First-principles data

We ran G0W0 from r2SCAN on monoclinic Nb2Br7F3 [C2, monoclinic] (gap: G0W0) and found that its minimum vertical gap from one-shot GW before the excitonic correction is 3.68 eV.